Computed values

With PBEsol, we obtain for Sn3Au2Ni2 (Amm2) a ΔEf of -0.03 eV/atom.
With r2SCAN, we obtain for Zn2Pb2SeTe3 (P-4m2) a ΔEf of -0.41 eV/atom.
Calculations on NiCo (Pm-3m) with PET-OMat-S (machine-learned potential) yield a ΔEf of 0.15 eV/atom.
Calculations on Zn5CdSTe3Se2 (Pm) with r2SCAN yield a ΔEf of -0.67 eV/atom.